r²SCAN predicts that CuYTe2 (P3m1) has a density of 6.00 g/cm³, an energy above competing phases of 31 meV/atom and a cohesive energy of 4.20 eV/atom.
r²SCAN gives ZnCaBaTe3 (Pnma) a density of 5.11 g/cm³, an energy above competing phases of 25 meV/atom and a cohesive energy of 3.58 eV/atom.
r2SCAN+rVV10 predicts that SnSiSe4 (I-42m) has a density of 4.69 g/cm³, an energy above competing phases of 56 meV/atom and a cohesive energy of 3.60 eV/atom.
r²SCAN predicts that Al2SiCN2 (Cmc21) has a density of 3.25 g/cm³ and a cohesive energy of 5.99 eV/atom.
r²SCAN predicts that Be4Hf3C5 (R-3m) has a density of 8.98 g/cm³, an energy above competing phases of 43 meV/atom, a cohesive energy of 6.67 eV/atom and a states at Fermi level of 0.08 per eV per atom.
r²SCAN predicts that Tl6HgZr (P4mm) has a density of 11.48 g/cm³, an energy above competing phases of 60 meV/atom, a cohesive energy of 2.33 eV/atom and a states at Fermi level of 0.57 per eV per atom.
PBEsol predicts that PbOs3Sc4 (Im-3m) has a density of 11.42 g/cm³ and a states at Fermi level of 0.60 per eV per atom.
r²SCAN gives AgYOTe (P4/nmm) a density of 6.92 g/cm³, an energy above competing phases of 36 meV/atom and a cohesive energy of 5.06 eV/atom.
r²SCAN predicts that CsAg (Pm-3m) has a density of 4.58 g/cm³, a cohesive energy of 1.67 eV/atom and a states at Fermi level of 0.025 per eV per atom.
r²SCAN predicts that HgCa2Si (Fm-3m) has a density of 5.15 g/cm³, an energy above competing phases of 72 meV/atom and a cohesive energy of 2.86 eV/atom.
r²SCAN predicts that ZnSb2 (P43212) has a density of 6.23 g/cm³ and a cohesive energy of 2.19 eV/atom.
r²SCAN gives Pd3SnO8 (C2/m) a density of 4.75 g/cm³, an energy above competing phases of 60 meV/atom and a cohesive energy of 3.93 eV/atom.
PBEsol predicts that Ru5FeB12 (P-62m) has a density of 7.45 g/cm³, an energy above competing phases of 20 meV/atom and a states at Fermi level of 0.32 per eV per atom.
r2SCAN+rVV10 gives HoLiS2 (R-3m) a density of 4.94 g/cm³ and an energy above competing phases of -63 meV/atom.
r²SCAN predicts that VAlO4 (Cmcm) has a density of 3.66 g/cm³, an energy above competing phases of 21 meV/atom and a cohesive energy of 6.10 eV/atom.
Measurements on EuO (Fm-3m) find a density of 8.197 g/cm³. r²SCAN gives rocksalt EuO a density of 8.68 g/cm³, an energy above competing phases of -105 meV/atom, a cohesive energy of 5.54 eV/atom and a states at Fermi level of 0.47 per eV per atom.